According to ωB97M-V//ωB97X-D3(BJ), the gas-phase dissociation MoO2(NMe2)⁺ → MoO2 + NMe2⁺ (remark: not checked against measurements; a ground state's spin is unsure; the ion is taken intact, though it has a lower isomer) has a ΔE of dissociation at 0 K of 4.55 eV. According to ωB97M-V//ωB97X-D3(BJ), SiCl(NH3)⁺ → SiCl⁺ + NH3 (gas phase) (remark: not checked against measurements) has a ΔE of dissociation at 0 K of 1.94 eV. At the ωB97M-V//ωB97X-D3(BJ) level, the gas-phase dissociation HfCl4(OMe2)⁺ → HfCl4 + Me2O⁺ (remark: not checked against measurements) shows a ΔE of dissociation at 0 K of 0.69 eV. According to ωB97M-V//ωB97X-D3(BJ), the gas-phase dissociation SiH3(NCO)⁺ → SiH2(NCO)⁺ + H (remark: not checked against measurements) has a ΔE of dissociation at 0 K of 0.60 eV. According to ωB97M-V//ωB97X-D3(BJ), formation of the O⁺ fragment ion from gaseous SeOF2⁺ by neutral loss of SeF2 (remark: not checked against measurements) has a ΔE of dissociation at 0 K of 6.40 eV. At the ωB97M-V//ωB97X-D3(BJ) level, the gas-phase dissociation nacnac⁺ (rearranged) → CH3NCCHC(CH3)NCH3 + CH3⁺ (parent molecule: the neutral radical of the N,N'-dimethyl-2,4-pentanediiminato ligand) (remark: not checked against measurements) shows a ΔE of dissociation at 0 K of 7.06 eV. At the ωB97M-V//ωB97X-D3(BJ) level, the gas-phase dissociation BMe(OH2)⁺ → B(OH2) + CH3⁺ (remark: not checked against measurements) shows a ΔE of dissociation at 0 K of 7.23 eV. According to ωB97M-V//ωB97X-D3(BJ), the gas-phase dissociation WOCl4(SMe2)⁻ → WOCl4⁻ + Me2S (remark: not checked against measurements; far from the other functionals) has a ΔE of dissociation at 0 K of 0.46 eV. At the ωB97M-V//ωB97X-D3(BJ) level, formation of the O⁺ fragment ion from gaseous WO(NH2)2⁺ by neutral loss of W(NH2)2 (remark: not checked against measurements; a ground state's spin is unsure) shows a ΔE of dissociation at 0 K of 14.61 eV. According to ωB97M-V//ωB97X-D3(BJ), the gas-phase dissociation WOCl4(NCMe)⁺ → WCl4(NCMe) + O⁺ (NCMe: acetonitrile) (remark: not checked against measurements) has a ΔE of dissociation at 0 K of 9.76 eV. At the ωB97M-V//ωB97X-D3(BJ) level, the gas-phase dissociation Me2C=CH2⁺ → CH3C(CH)CH3⁺ (rearranged) + H (parent molecule: isobutene) (remark: not checked against measurements) shows a ΔE of dissociation at 0 K of 2.80 eV. According to ωB97M-V//ωB97X-D3(BJ), the gas-phase dissociation SiH(NH2)⁺ → SiH⁺ + NH2 (remark: not checked against measurements) has a ΔE of dissociation at 0 K of 3.83 eV. According to ωB97M-V//ωB97X-D3(BJ), the gas-phase dissociation Ru(chd)(CO)⁻ → Ru(chd)⁻ + CO (chd: 1,3-cyclohexadiene) (remark: not checked against measurements) has a ΔE of dissociation at 0 K of 2.55 eV. According to ωB97M-V//ωB97X-D3(BJ), the gas-phase dissociation Fe(CO)4⁺ → Fe(CO)3⁺ + CO (remark: not checked against measurements; unsure, as CCSD(T) disagrees; a ground state's spin is unsure) has a ΔE of dissociation at 0 K of 0.93 eV. According to ωB97M-V//ωB97X-D3(BJ), the gas-phase dissociation Ge(OH)(Me-amd)⁺ → Ge(Me-amd) + OH⁺ (Me-amd: N,N'-dimethylacetamidinato) (remark: not checked against measurements) has a ΔE of dissociation at 0 K of 9.59 eV. At the ωB97M-V//ωB97X-D3(BJ) level, formation of the H⁺ fragment ion from gaseous AlH(NCO)⁺ by neutral loss of Al(NCO) (remark: not checked against measurements) shows a ΔE of dissociation at 0 K of 7.72 eV. According to ωB97M-V//ωB97X-D3(BJ), the gas-phase dissociation ZrCp(NH2)⁻ → ZrCp⁻ + NH2 (remark: not checked against measurements; a ground state's spin is unsure; spin-contaminated) has a ΔE of dissociation at 0 K of 4.17 eV. At the ωB97M-V//ωB97X-D3(BJ) level, Cl atom loss from gas-phase SiCl3(SH)⁻ to give SiCl2(SH)⁻ (remark: not checked against measurements) shows a ΔE of dissociation at 0 K of 2.54 eV. According to ωB97M-V//ωB97X-D3(BJ), the gas-phase dissociation EtCOMe⁺ → CH3CHC(O)CH3 + H⁺ (parent molecule: 2-butanone) (remark: not checked against measurements) has a ΔE of dissociation at 0 K of 7.89 eV. According to ωB97M-V//ωB97X-D3(BJ), F atom loss from gas-phase SiFCl3⁻ to give SiCl3⁻ (remark: not checked against measurements) has a ΔE of dissociation at 0 K of 4.18 eV. At the ωB97M-V//ωB97X-D3(BJ) level, the gas-phase dissociation Si(nPr)⁺ → Si + nPr⁺ (rearranged) (remark: not checked against measurements) shows a ΔE of dissociation at 0 K of 3.51 eV. According to ωB97M-V//ωB97X-D3(BJ), the gas-phase dissociation SiMe2(OH)⁻ → SiMe(OH) + CH3⁻ (remark: not checked against measurements) has a ΔE of dissociation at 0 K of 3.05 eV. At the ωB97M-V//ωB97X-D3(BJ) level, the dissociation of SiO⁻ into Si⁻ and O in the gas phase (remark: not checked against measurements; more diffuse functions might bind the anion more) shows a ΔE of dissociation at 0 K of 6.97 eV. According to ωB97M-V//ωB97X-D3(BJ), the gas-phase dissociation GaH2(NMe3)⁻ → GaH(NMe3) + H⁻ (remark: not checked against measurements) has a ΔE of dissociation at 0 K of 1.74 eV. According to ωB97M-V//ωB97X-D3(BJ), the dissociation of gas-phase SiH(OH)3⁺ into Si(OH)3⁺ and H (remark: not checked against measurements) has a ΔE of dissociation at 0 K of 0.12 eV. At the ωB97M-V//ωB97X-D3(BJ) level, the F⁻ + HfO dissociation channel of isolated HfOF⁻ (remark: not checked against measurements) shows a ΔE of dissociation at 0 K of 4.29 eV. At the ωB97M-V//ωB97X-D3(BJ) level, the gas-phase dissociation Si(O)MeF⁻ → SiMeF⁻ + O (remark: not checked against measurements) shows a ΔE of dissociation at 0 K of 6.55 eV. According to ωB97M-V//ωB97X-D3(BJ), the gas-phase dissociation AlCl2(NSi2H6)⁺ → AlCl(NSi2H6)⁺ (rearranged) + Cl (remark: not checked against measurements) has a ΔE of dissociation at 0 K of 2.40 eV. According to ωB97M-V//ωB97X-D3(BJ), the Ge + O⁻ dissociation channel of gas-phase GeO⁻ (remark: not checked against measurements; an atom's spin-orbit lowering may be too small) has a ΔE of dissociation at 0 K of 5.36 eV. At the ωB97M-V//ωB97X-D3(BJ) level, the gas-phase dissociation AlHI2⁺ → AlHI + I⁺ (remark: not checked against measurements) shows a ΔE of dissociation at 0 K of 4.41 eV. At the ωB97M-V//ωB97X-D3(BJ) level, the gas-phase dissociation SiEt(NMe2)2⁻ → SiEt(NMe2)⁻ + NMe2 (remark: not checked against measurements) shows a ΔE of dissociation at 0 K of 3.37 eV. At the ωB97M-V//ωB97X-D3(BJ) level, the dissociation of gaseous Te(NH2)2⁻ into Te(NH2)⁻ and NH2 (remark: not checked against measurements) shows a ΔE of dissociation at 0 K of 0.91 eV.